Q: What does DFT-HSE06 give for the (11-20) lithium peroxide surface (space group #187) (film 7.8 angstroms in thickness)?
A: The surface formation energy is 0.95 J m⁻².

Task: estimate the r2SCAN+rVV10 result for the (1 1 0) MgVRu<sub>2</sub> surface (space group #123) (film 6.3 angstroms in thickness) (remark: doubtful).
Answer: electronic DOS in a window of about ±0.2 eV centered on the Fermi energy 0.924 states/eV per atom

Q: What does vdW-DF-cx give for Ca<sub>6</sub>AuZn<sub>5</sub> (space group #12)?
A: The electronic DOS in a window of about ±0.4 eV centered on the Fermi energy is 0.619 states/eV per atom.

Q: What does DFT-PBEsol give for the (1 0 0) Rh<sub>8</sub>Co surface (space group #139) (film 8.0 angstroms in thickness) (remark: not the ground state)?
A: The electronic DOS in a window of about ±0.2 eV centered on the Fermi energy is 1.618 states/eV per atom, the spin polarization near the Fermi level is 7.47 % and the largest local magnetic moment (spin contribution) is 1.678 μB.

Q: What does r2SCAN+D3(BJ)-ATM+SOC give for a substitutional Ir impurity at the Ru site (Ir<sub>Ru</sub>) in CsCl-type ruthenium monosilicide (1 of 16 replaced)?
A: The electronic DOS in a window of about ±0.4 eV centered on the Fermi energy is 0.204 states/eV per atom.

Q: What does DFT-HSE06 give for a substitutional Cl impurity at the F site (Cl<sub>F</sub>) (next to 1 Na and 2 Y) in NaLiY<sub>2</sub>F<sub>8</sub> (space group #63) (1 of 16 replaced)?
A: The a-axis lattice constant is 10.96 Å, the cell parameter along the b axis is 8.377 Å, the cell parameter along the c axis is 7.098 Å, the mean distance between the dopant and its 3 nearest neighbours is 2.711 Å and the ΔV<sub>atom</sub>/V<sub>atom</sub> is 6.279 %.

Q: What does PBEsol+DMFT give for VMoN<sub>2</sub> (space group #187)?
A: The largest long-lived d-shell local moment in the paramagnetic state is 0.145 μB and the instantaneous d-shell moment (maximum over sites) is 1.701 μB.

Q: What does DFT-HSE06 give for the (11-20) surface of ZnGa4As4S (space group R3m) (7.9 Å film)?
A: The ionization potential is 5.55 eV.

Q: What does DFT-r2SCAN give for the (0 1 0) In<sub>3</sub>Al<sub>2</sub>PSb<sub>4</sub> surface (space group #8) (film 8.8 angstroms in thickness)?
A: The electron affinity χ is 3.87 eV.

Q: What does r2SCAN+SOC give for a neutral Al-on-Mg antisite defect (Al<sub>Mg</sub>) (site 2 of 2) in Mg<sub>3</sub>Pd<sub>12</sub>Al (space group #123) (32-atom supercell)?
A: The electronic DOS in a window of about ±0.4 eV centered on the Fermi energy is 0.775 states/eV per atom.

Q: What does WC give for a neutral La vacancy (site 2 of 2) in cubic La2O3 (space group Ia-3) (40-atom cell, La-rich) (remark: doubtful: it includes the strain energy of another functional's geometry)?
A: The defect formation enthalpy ΔH<sub>f</sub> is 13.21 eV.

Task: estimate the r2SCAN+SOC result for a neutral Zn vacancy defect (Vac<sub>Zn</sub>) (site 2 of 3) in La<sub>2</sub>CuZn<sub>4</sub>Al<sub>3</sub> (space group #115) (30-atom host supercell, chemical potentials taken from the elemental phases) (remark: doubtful: it includes the strain energy of another functional's geometry).
Answer: defect formation enthalpy ΔH<sub>f</sub> 1.37 eV

Q: What does DFT-PBEsol give for a 2D sheet of InSiTe<sub>3</sub>?
A: The electron affinity χ is 4.37 eV.

Task: estimate the r2SCAN+rVV10 result for a 2D sheet of WMo<sub>2</sub>O<sub>8</sub> (space group #164) (2 layers thick).
Answer: vacuum work function 5.92 eV

Q: What does r2SCANh give for neutral interstitial Li (Li<sub>i</sub>) in AgTlSnF<sub>6</sub> (space group #149) (27-atom supercell) (remark: doubtful: a hybrid seldom loses a moment, so this one has probably kept a false state from its start)?
A: The calculated largest E<sub>g</sub> near the Fermi energy is 3.167 eV, the calculated E<sub>gap</sub> (HOMO-LUMO) is 0.000 eV, the total spin moment per cell is 0.000 μB and the largest local magnetic moment (spin contribution) is 0.000 μB.

Q: What does r2SCAN+SOC give for ordered Zr<sub>0.8</sub>Ti<sub>0.2</sub>N (space group #87) (remark: doubtful: it includes the strain energy of another functional's geometry)?
A: The E<sub>form</sub> is -1.91 eV/atom.

Q: What does PET-OMAD-S (machine-learned potential) give for the (1 0 0) TiPt<sub>8</sub> surface (space group #139) (film 8.3 angstroms in thickness)?
A: The surface formation energy is 2.38 J m⁻².

Task: estimate the HSE06+D3(BJ) result for a neutral Sn-on-Ti antisite defect (Sn<sub>Ti</sub>) in ZrTi<sub>2</sub>SnSe<sub>8</sub> (space group #12) (36-atom supercell).
Answer: electronic DOS in a window of about ±0.4 eV centered on the Fermi energy 0.121 states/eV per atom

Q: What does DFT-PBEsol give for the (11-20) Zr<sub>2</sub>ZnN surface (space group #166) (film 4.9 angstroms in thickness)?
A: The vacuum work function is 3.54 eV.

Q: What does MACE-MPA-0 (machine-learned potential) give for SrPd2AsP3 (space group Imm2)?
A: The E<sub>form</sub> is -0.58 eV/atom.

Q: What does DFT-r2SCAN give for a substitutional Hf impurity at the Mo site (Hf<sub>Mo</sub>) in Ti<sub>3</sub>Mo<sub>2</sub>Ni (space group #123) (1 of 8 replaced)?
A: The electronic DOS in a window of about ±0.4 eV centered on the Fermi energy is 1.054 states/eV per atom.

Q: What does MS-PBEl give for GeSi<sub>5</sub> (space group #21)?
A: The calculated largest E<sub>g</sub> near the Fermi energy is 0.830 eV and the calculated E<sub>gap</sub> (HOMO-LUMO) is 0.830 eV.

Task: estimate the mBEEF result for a neutral Mg-on-Al antisite defect (Mg<sub>Al</sub>) in Mg<sub>3</sub>AlB<sub>8</sub> (space group #191) (48-atom supercell).
Answer: electronic DOS in a window of about ±0.4 eV centered on the Fermi energy 0.179 states/eV per atom

Task: estimate the r2SCAN+SOC result for the (0 0 1) Y<sub>4</sub>ScAs<sub>5</sub> surface (space group #87) (film 8.5 angstroms in thickness).
Answer: electron affinity χ 3.80 eV